| Crystal | Space group | System | Theory | Remark | Result | experiment |
|---|---|---|---|---|---|---|
| VNbO4 | Pmma | neutral Nb vacancy defect, 24-atom cell | GGA-PBEsol | - | average DOS within approximately ±0.4 eV of the Fermi level 0.253 states/eV per atom; near-EF spin polarization 47.63 %; total magnetic moment per cell 2.521 μB; largest atomic spin magnetic moment 0.595 μB | - |
| LiW15 | R-3m | far pair | HSE06 hybrid DFT | - | average DOS within approximately ±0.4 eV of the Fermi level 0.358 states/eV per atom | - |
| VSe5 | Cmcm | - | r2SCAN+SOC | doubtful: the k-mesh, or the interpolation on it, may be too coarse | average DOS within approximately ±0.4 eV of the Fermi level 0.188 states/eV per atom | - |
| FeNi14Si | P4/mmm | neutral C interstitial, 32-atom cell | SOGGA | - | average DOS within approximately ±0.4 eV of the Fermi level 1.220 states/eV per atom; near-EF spin polarization -36.47 %; total magnetic moment per cell 15.14 μB; largest atomic spin magnetic moment 2.716 μB | - |
| ZrBi | P213 | neutral C interstitial, 32-atom cell | HSE06 hybrid DFT | - | average DOS within approximately ±0.4 eV of the Fermi level 0.362 states/eV per atom | - |
| PdIn | P6/mmm | - | HSE12s | - | average DOS within approximately ±0.4 eV of the Fermi level 0.358 states/eV per atom | - |
| C15 TaCr2 | - | - | r2SCAN meta-GGA | - | average DOS within approximately ±0.4 eV of the Fermi level 0.943 states/eV per atom | - |
| L12 Fe3Ga | - | - | TM | - | average DOS within approximately ±0.4 eV of the Fermi level 0.570 states/eV per atom; near-EF spin polarization -29.89 %; largest atomic spin magnetic moment 2.385 μB | Fe3Ga (Fm-3m): ordered moment 1.5 μB (for Fe, 298 K, site A) |
| AgCu2MnSe4 | I-42m | Pb substituting for Mn, 1 in 4 | SOGGA11 | - | average DOS within approximately ±0.4 eV of the Fermi level 0.680 states/eV per atom; near-EF spin polarization 16.65 %; total magnetic moment per cell 7.414 μB; largest atomic spin magnetic moment 3.465 μB | - |
| Mo5Ir4Rh | P4/mmm | W replacing Mo (site 2 of 3), 20% W | HSE03 | - | average DOS within approximately ±0.4 eV of the Fermi level 0.419 states/eV per atom | - |
| PdTl2F5 | P4/mmm | - | DFT-LDA | doubtful: the k-mesh, or the interpolation on it, may be too coarse | average DOS within approximately ±0.4 eV of the Fermi level 0.111 states/eV per atom | - |
| Ta4InC2P | P-6m2 | - | WC | - | average DOS within approximately ±0.4 eV of the Fermi level 0.371 states/eV per atom | - |
| Cu2CdSnSeTe3 | Cm | Pb replacing Cu, 1 in 8 | GGA-PBEsol | - | average DOS within approximately ±0.4 eV of the Fermi level 0.226 states/eV per atom | - |
| La2AsSe | Pmmn | neutral Se vacancy defect, 32-atom cell | r2SCAN meta-GGA | - | average DOS within approximately ±0.4 eV of the Fermi level 0.453 states/eV per atom | - |
| Hf2FeCo4Ni2 | C2 | - | r2SCAN meta-GGA | - | average DOS within approximately ±0.4 eV of the Fermi level 0.859 states/eV per atom; near-EF spin polarization -47.34 %; largest atomic spin magnetic moment 2.556 μB; excess enthalpy over a mechanical mixture of C2/m Hf2FeCo6 and C2/m Hf2FeNi6 4.023 meV atom⁻¹ | - |
| CaCo3V4O12 | Im-3 | neutral Co-on-V antisite, 40-atom cell | HSE06 hybrid DFT | doubtful: the run may have ended in a false, metastable or unconverged electronic or spin state | average DOS within approximately ±0.4 eV of the Fermi level 0.011 states/eV per atom | - |
| La4NiPdN4 | Cmmm | - | DFT-LDA | - | average DOS within approximately ±0.4 eV of the Fermi level 0.352 states/eV per atom | - |
| Ti4MnBi2 | I4/mcm | - | GGA-PBEsol | - | average DOS within approximately ±0.4 eV of the Fermi level 0.901 states/eV per atom; near-EF spin polarization 6.54 %; largest atomic spin magnetic moment 0.484 μB | - |
| Cu7Zn2 | P-62m | - | GGA-PBEsol | - | average DOS within approximately ±0.4 eV of the Fermi level 0.285 states/eV per atom | - |
| MoSi2-type Ti2Pd | I4/mmm | - | HISS | - | average DOS within approximately ±0.4 eV of the Fermi level 0.495 states/eV per atom | - |
| ZrTiPd2Cu2In2 | P-4m2 | Hf replacing Zr, 1 in 4 | r2SCAN meta-GGA | - | average DOS within approximately ±0.4 eV of the Fermi level 0.438 states/eV per atom | - |
| Pt5S4Se3Te3 | P1 | - | rev-vdW-DF2 | - | average DOS within approximately ±0.4 eV of the Fermi level 0.259 states/eV per atom | - |
| Sr7Bi3O2 | I4/mmm | neutral O vacancy defect, 24-atom cell | r2SCAN meta-GGA | - | average DOS within approximately ±0.4 eV of the Fermi level 0.511 states/eV per atom | - |
| ScAlGe | I4/mmm | Si replacing Ge, 1 in 10 | BEEF-vdW | - | average DOS within approximately ±0.4 eV of the Fermi level 0.406 states/eV per atom | - |
| γ-MoC | - | Ge replacing Mo, 1 in 18 | r2SCAN meta-GGA | - | average DOS within approximately ±0.4 eV of the Fermi level 0.279 states/eV per atom | - |
| L12 Fe3Ge | - | Zn replacing Ge, 1 in 8 | r2SCAN meta-GGA | - | average DOS within approximately ±0.4 eV of the Fermi level 0.469 states/eV per atom; near-EF spin polarization -6.23 %; total magnetic moment per cell 58.9 μB; largest atomic spin magnetic moment 2.569 μB | - |
| Ga2AlNAs2 | Cm | neutral Al vacancy, 36-atom cell | r2SCAN+D4 | - | average DOS within approximately ±0.4 eV of the Fermi level 0.199 states/eV per atom | - |
| ordered MoAs0.25P1.75 | P1 | - | GGA-PBEsol | - | average DOS within approximately ±0.4 eV of the Fermi level 0.184 states/eV per atom; excess enthalpy over a mechanical mixture of Cmc21 MoP2 and Cmc21 MoAs2 -0.610 meV atom⁻¹ | - |
| Ga4N2AsSb | P-4m2 | neutral Ga on the As site, 32-atom cell | r2SCAN meta-GGA | doubtful | average DOS within approximately ±0.4 eV of the Fermi level 0.215 states/eV per atom | - |
| In2GaTe2Se | C2 | - | HSE06 hybrid DFT | - | average DOS within approximately ±0.4 eV of the Fermi level 0.329 states/eV per atom | - |
| La5Rh2In | Fmmm | - | HSEsol | - | average DOS within approximately ±0.4 eV of the Fermi level 0.854 states/eV per atom | - |
| VCoAs | Pnma | Zr replacing vanadium, 1 in 8 | r2SCAN meta-GGA | doubtful | average DOS within approximately ±0.4 eV of the Fermi level 0.536 states/eV per atom; near-EF spin polarization 33.38 %; total magnetic moment per cell 6.927 μB; largest atomic spin magnetic moment 1.706 μB | - |